DFT results

crystal, symmetry, case, theory, remark, result
extra La atom in amorphous SiOₓ with x = 1.5, -, averaged over the lowest-energy site in each cell, DD-PBE0 on r²SCAN geometries, not checked against measurements; the glass is a bond-switching model, transition level above valence band (+3/+1) 1.78 eV; transition level above valence band (+1/0) 3.79 eV
α-Al2O3, R-3c, C on O's site, G₀W₀@r²SCAN + r²SCAN relaxation energies, the host's gap may be too narrow; not converged with the cell's size; not checked against measurements, transition level above valence band (-1/-2) 6.50 eV